slab model of the orthorhombic Pca21 HfO$_2$ (100) surface (free-standing, 6 cation layers), polarization along c, 1×2 supercell of 51 Å², unpassivated, 1 Ta on Hf sites and 1 N on O sites, dopants in the first subsurface cation layer / r2SCAN on r2SCAN+rVV10 geometries (remark: the same calculation in r2SCAN+rVV10 missed its lab check; the doped film is only metastable; the doped film is only metastable with the dopants in the middle) / segregation energy from the film center, negative if favorable: -0.183 eV per Ta